Simulation summary

clean (110) surface of molybdenum, reaction Mo(MeCp)(CO)2(NO) → O* + C8H7MoNO2* (Mo(MeCp)(CO)2(NO) = dicarbonyl(methylcyclopentadienyl)(nitrosyl)molybdenum) at a full inhibitor layer of bis(dimethylamino)dimethylsilane (bound by SiMe2(NMe2)2 → SiC6H17N2* + ½ H2; 2.0 per nm²), 1.54 nm² supercell, gas pressure 10 Pa by transition-state theory on r²SCAN+rVV10 (remark: not checked against measurements; a spectator ligand has slipped on or left its metal; from a constrained structure, not a true saddle; the inhibitors move aside, over an unknown barrier; the top may be a constrained point on the way into the layer; with estimated vibrations) => log10 of the reverse rate constant in s⁻¹ (250 °C) -15.1
Ag diffusion within the Σ5 symmetric tilt grain boundary with (310) boundary plane and [001] tilt axis in fcc Au by r2SCAN (remark: this method missed its lab check) => segregation energy from its most stable site in bulk Au (negative if bound) -0.03 eV
clean (111) surface of platinum, reaction Hf(NMe2)4 → C8H23HfN4* + H* (by C-H scission; Hf(NMe2)4 = tetrakis(dimethylamido)hafnium), 1.07 nm² supercell, gas pressure 10 Pa by transition-state theory on rev-vdW-DF2//r²SCAN+rVV10 (remark: this method missed its lab check on sticking probabilities; assumes that the H is carried off; its electronic state is in doubt) => log10 of the net rate per site in s⁻¹, ignoring competing reactions (150 °C) 4.1, log10 of the net rate per site in s⁻¹, ignoring competing reactions (250 °C) 4.1, log10 of the net rate per site in s⁻¹, ignoring competing reactions (350 °C) 4.0, log10 of the net rate per site in s⁻¹, ignoring competing reactions (450 °C) 4.0
borophosphosilicate glass with three B and two P to 14 Si (modelled as Si28B6P4O75), reaction P-O + H2 → P-H + H-O of one molecule with one P-O bond, at one 1.57 Å bond picked for a low product, with the attacked P bonded to 4 O, and the leaving O to 1 P and 1 Si at an angle of 163° to the bond, at the transition state by r²SCAN+rVV10 (remark: the glass is a bond-switching model; the highest of 2 saddles; the H passes by way of another atom; a higher saddle may lie on the way) => Bader charge of the attacked P 3.67 e, Bader charge of the leaving O -1.61 e, Bader charge of the molecule's attacking H -0.45 e, Bader charge of the transferred H 0.48 e
amorphous In-Ga-Zn-O (In:Ga:Zn = 1:3:2), O atom (bonded to 2 Ga and 1 Zn; 2.96 Å from the defect) at an O vacancy (charge 0; the missing O was bonded to 3 Ga; nearest metals Ga at 1.4 Å, Ga at 1.6 Å, Ga at 3.3 Å, Zn at 3.3 Å and Zn at 3.3 Å) by LAK on r²SCAN geometries (remark: such values missed their lab check; a learned potential made the glass) => quadrupole coupling C_Q of ¹⁷O 4.95 MHz
monoclinic hafnia (P21/c), Sc–H complex (Sc_Hf–H_i), net spin moment: 1 μB for charge +1, 0 μB for charge 0 by HISS (remark: the host itself traps this carrier about as well; this method missed its lab check) => transition level above valence band (+1/0) 0.86 eV, transition level below conduction band (+1/0) 5.72 eV
aqueous cleavage of the Si-Si bond of SiH2-SiH2 in the ring SiH2(SiH2)3 (a cluster model of amorphous silicon) by HF, 3 added explicit waters, c(etchant) = 1 mol/L, along the associative path by ωB97M-V/C-PCM//B3LYP-D4 (remark: this method missed its lab check) => Gibbs energy of the product complex relative to the separated reactants (25 °C) -97.0 kJ/mol
amorphous TiO2 with 4.1 OH/nm², inhibitor layer of acetylacetone (enol) (bound by Hacac + OH* → C5H7O2* + H2O), 1.46 nm² of surface per supercell by rev-vdW-DF2//r²SCAN+rVV10 (remark: r2SCAN+rVV10 missed its lab check on layers' densities and losses; one patch of a glass that a learned potential made; sensitive to the site) => saturation coverage (until sites run out or further molecules gain over 1.0 eV less than the first) 2.0 molecules per nm²
clean (110) surface of tungsten, reaction SiH(NMe2)3 → Si(NMe2)3* + H* (SiH(NMe2)3 = tris(dimethylamino)silane) at a full inhibitor layer of aniline (bound by aniline → C6H6N* + ½ H2; 2.0 per nm²), less one molecule per cell,, 1.48 nm² supercell, gas pressure 10 Pa by transition-state theory on rev-vdW-DF2//r²SCAN+rVV10 (remark: not checked against measurements; from a constrained structure, not a true saddle; with estimated vibrations) => log10 of the reverse rate constant in s⁻¹ (250 °C) 9.9, log10 of the reaction probability per collision (250 °C) 0.0
a-MoO3 with 4.1 OH/nm² (Mo native oxide model), reaction O-[C6H11]* + MoO2Cl2 → O-MoOCl2(O[C6H11])* at a full inhibitor layer of 3-hexyne (bound by hexyne + H* → C6H11*; 2.7 per nm²), 1.46 nm² supercell, gas pressure 10 Pa by transition-state theory on r²SCAN+rVV10 (remark: not checked against measurements; one patch of a glass that a learned potential made; with estimated vibrations) => log10 of the prefactor of the reaction from the adsorbed state in s⁻¹ (400 °C) 13.2, log10 of the rate constant of the reaction from the adsorbed state in s⁻¹ (400 °C) 4.6
one zirconium atom on free-standing monolayer 1H-MoS2 with a vacancy of one molybdenum and all its six sulfur neighbours by rev-vdW-DF2 on r²SCAN+rVV10 geometries (remark: the same calculation in r2SCAN+rVV10 missed its lab check; the saddle is unconfirmed; may not be converged; the empty opening is metastable) => energy relative to the free atom (at the transition state for passing through) -8.81 eV, energy relative to an adatom on the pristine sheet (at the transition state for passing through) -5.41 eV
α-quartz silicon dioxide, Mg–H complex (Mg_Si–H_i), net spin moment: 1 μB for charge -2, 0 μB for charge -3 by r2SCAN (remark: one charge is never the lowest (negative U); the pair isn't bound at some charges; an unsure charge correction; one vibration describes it poorly; such barriers missed their lab check, and real ones can be far lower) => classical capture barrier from the configuration-coordinate curves (electron capture at charge -2) 0.97 eV, Marcus capture barrier (electron capture at charge -2) 0.23 eV, Marcus capture barrier (hole capture at charge -3) 0.60 eV
indium zinc oxide (amorphous, 1 In per 2 Zn), O atom (bonded to 1 In and 3 Zn; 3.71 Å from the defect) at interstitial H (charge -1; as a hydroxyl; nearest metals Zn at 2.4 Å, In at 2.4 Å, In at 2.8 Å, Zn at 3.0 Å and In at 3.0 Å) by LAK on r²SCAN geometries (remark: such values missed their lab check; a learned potential made the glass; it may ionize in a larger cell; metals trap two of the electrons, and in HSE06 such forms are almost never as stable as charge +1) => quadrupole coupling C_Q of ¹⁷O 2.60 MHz
gallium zinc oxide (amorphous, 2 Ga per 1 Zn), O atom (bonded to 2 Ga and 1 Zn at 1.83 to 1.98 Å) (the higher in coupling of 2 such), defect-free quenched configuration #2 by LAK on r²SCAN geometries (remark: such values missed their lab check; a learned potential made the glass) => quadrupole coupling C_Q of ¹⁷O 5.09 MHz
AlN:Zr with compensating cation vacancies, layered hexagonal with the layers fixed flat, cation-site fractions 6.25% Zr and 2.08% vacant, relaxed lattice parameters and positions (zero stress), one Al44Zr3N48 SQS, no configurational averaging by PBEsol (remark: not checked against measurements) => energy relative to the wurtzite phase 123.0 meV per formula unit
tetragonal ZrO2:Ce (P42/nmc, Ce at 37.5% of cations), relaxed lattice parameters and positions (zero stress), one Zr20Ce12O64 SQS, no configurational averaging by r²SCAN+rVV10 (remark: this method missed its lab check; the antipolar phase is strongly distorted) => energy relative to the antipolar Pbca phase -38.8 meV per formula unit
tetragonal P42/nmc HfO2 co-doped with Y on 12.5% of cation sites and F on 6.25% of anion sites, relaxed lattice parameters and positions (zero stress), one Hf28Y4O60F4 SQS, no configurational averaging by r²SCAN+rVV10 (remark: the tetragonal cell is distorted, and is tetragonal only on average) => mean Bader charge of Y 2.26 e, mean Bader charge of Hf 2.74 e, mean Bader charge of O -1.37 e, mean Bader charge of F -0.81 e
hafnon (hafnium orthosilicate), Ti substitutional on Hf by G₀W₀@r²SCAN + r²SCAN relaxation energies (remark: less sure for a partly filled d or f shell; the host's gap may be too narrow; not converged with the cell's size; not checked against measurements) => transition level above valence band (0/-1) 4.22 eV
one Ti atom on a freestanding ML h-BN membrane with a tetra-vacancy (B site and its three nearest-neighbour sites empty) by rev-vdW-DF2 on r²SCAN+rVV10 geometries (remark: the same calculation in r2SCAN+rVV10 missed its lab check; the top is a crossing of two electronic states) => energy relative to the free atom (at the transition state for passing through) -3.13 eV, energy relative to an adatom on the pristine sheet (at the transition state for passing through) -2.22 eV
orthorhombic (Pca2_1) Hf0.5Zr0.5O2(001) ferroelectric capacitor with Pd(111) electrodes at zero bias, thickness = 8 cation planes, ordered alloy configuration, misfit strain applied to the fcc Pd electrodes, abrupt interfaces and a single domain assumed, polarization w.r.t. nonpolar cubic fluorite by r²SCAN+rVV10 (remark: not checked against measurements; the electrode is strained by up to 5.4%) => out-of-plane electric field in the film (negative if it opposes the polarization) 1.9 MV/cm
rock-salt magnesia, Li substitutional on Mg by HSE06 (remark: a further charge may be stable; not checked against measurements) => highest stable charge 0.00 e, lowest stable charge -1 e
cleavage of oxygen from surface-bound CH3CO, with CH3C and O both staying adsorbed, on RuAl(100) terminated by aluminum by harmonic transition-state theory on rev-vdW-DF2 (remark: this method missed its lab check on barriers) => log10 of the forward rate constant in s⁻¹ (200 °C) 5.6, log10 of the forward rate constant in s⁻¹ (300 °C) 6.8, log10 of the forward rate constant in s⁻¹ (400 °C) 7.6, log10 of the backward rate constant in s⁻¹ (300 °C, per site at unit coverages) 8.2
monoclinic zirconium dioxide (P21/c), Ga interstitial migration, path: the lowest for long-range travel within one plane, charge +3 by PBEsol (remark: a rival form or path lies close; not checked against measurements) => migration volume (positive if pressure raises the barrier) 3.7 Å³, slope of the migration barrier with tensile biaxial strain in the (001) plane -114 meV/%, slope of the migration barrier with tensile strain under uniaxial stress along [100] 44 meV/%
atomic H adsorbed on Al/Ni-terminated NiAl(110) precovered with 6.4 CN per nm², slab area 0.94 × 10⁻¹⁴ cm² per cell by rev-vdW-DF2 => shortest bond from adsorbate H to surface Ni 1.66 Å
amorphous In-Ga-Zn-O (In:Ga:Zn = 2:1:2), O atom (neighbours Ga at 1.91 Å (which has 3 O), Ga at 1.92 Å (4 O), Zn at 2.05 Å (6 O), Zn at 2.06 Å (4 O); 3.07 Å from the defect) at an O vacancy holding one H (charge 0; as H on metal; the missing O was bonded to 3 In and 1 Ga; nearest metals Ga at 1.8 Å, In at 2.4 Å, In at 2.5 Å, In at 2.6 Å and Ga at 3.4 Å) by LAK on r²SCAN geometries (remark: not checked against measurements; a learned potential made the glass; it may ionize in a larger cell; this form is never the stable one in HSE06) => isotropic ¹⁷O hyperfine coupling -50.4 MHz, principal ¹⁷O hyperfine value (smallest in size) -40.9 MHz, principal ¹⁷O hyperfine value (middle in size) -41.2 MHz, principal ¹⁷O hyperfine value (largest in size) -69.0 MHz
*Mo(NH2)Br2 + *H → *Mo(NH2)Br + *HBr over Mo/N-terminated β-phase Mo2N(001) by optB88-vdW//rev-vdW-DF2 (remark: the same calculation in rev-vdW-DF2 missed its lab check; close to its periodic image, so may depend on the cell's size; no saddle, and the path may rise further) => energy of the proposed path's top above the separately adsorbed reactants 2.28 eV
CoSi2 (cobalt disilicide) (Fm-3m), freestanding 2.97-nm-thick (111)-oriented thin film, 29-layer slab, Si-terminated on both sides, outermost Si–Si interlayer spacing 1.53 Å before relaxation, transport along [1-21] at 300 K by PBEsol on rescaled r²SCAN geometries (remark: not checked against measurements) => ballistic conductance per width (Fermi level shifted by -0.2 eV) 31.9 G₀/nm, ballistic conductance per width (Fermi level shifted by -0.1 eV) 29.9 G₀/nm, ballistic conductance per width (Fermi level shifted by +0.1 eV) 27.7 G₀/nm, ballistic conductance per width (Fermi level shifted by +0.2 eV) 25.8 G₀/nm
the aqueous equilibrium [Pb(H2O)6]²⁺ + C2H2N3⁻ ⇌ [Pb(C2H2N3)(H2O)4]⁺ + 2 H2O, ligand, in any protonation state: 1,2,4-triazole by r²SCAN-D4/SMD//B3LYP-D4 with 12 explicit outer waters (remark: the same calculation in ωB97M-V/SMD missed its lab check; the method's mean absolute error on like measurements is 1.9 log units) => log10 of the binding constant at 25 °C 3.2
the reaction SiH* → H* + Si* on Ru(0001) by harmonic transition-state theory on rev-vdW-DF2 (remark: this method missed its lab check on barriers) => log10 of the forward rate constant in s⁻¹ (200 °C) 12.5, log10 of the forward rate constant in s⁻¹ (300 °C) 12.6, log10 of the forward rate constant in s⁻¹ (400 °C) 12.7, log10 of the backward rate constant in s⁻¹ (300 °C, per site at unit coverages) 10.5
amorphous In-Ga-Zn-O (In:Ga:Zn = 4:2:3), In atom (bonded to 6 O; 3.63 Å from the defect) at interstitial H (charge -1; as H on metal; nearest metals Ga at 1.8 Å, In at 1.8 Å, Zn at 2.5 Å, In at 2.8 Å and Ga at 2.8 Å) by LAK on r²SCAN geometries (remark: such values missed their lab check, which had only other elements; a learned potential made the glass; usually not the lowest form at this charge) => quadrupole coupling C_Q of ¹¹⁵In -104 MHz
F atom elimination from IrF2(NH2) upon gas-phase electron capture to leave the IrF(NH2)⁻ anion by PBE0-D3(BJ)//ωB97X-D3(BJ) (remark: not checked against measurements) => thermochemical threshold energy at 0 K 1.94 eV
wet-chemical oxidation by aqueous H2O2 of the Si-Si bond of SiH(OH)-Si on a Si(100)-like edge of a 10-atom Si cage cluster passivated with H, microsolvated by 3 additional H2O, c(etchant) = 1 mol/L, oxidation in multiple steps by LC-ωPBE-D3(BJ)/SMD//B3LYP-D4 (remark: this method missed its lab check) => Gibbs energy of the reactant complex relative to the separated reactants (25 °C) 23.6 kJ/mol, Gibbs energy of the first intermediate relative to the separated reactants (adduct, 25 °C) 76.6 kJ/mol, Gibbs energy of the second transition state relative to the separated reactants (H transfer, 25 °C) 83.9 kJ/mol, Gibbs energy of the second intermediate relative to the separated reactants (adduct, 25 °C) 83.9 kJ/mol, Gibbs energy of the third transition state relative to the separated reactants (Si-O forms, Si-Si breaks, O-O breaks and 3 H transfers, 25 °C) 105.7 kJ/mol, Gibbs energy of the product complex relative to the separated reactants (25 °C) -475.8 kJ/mol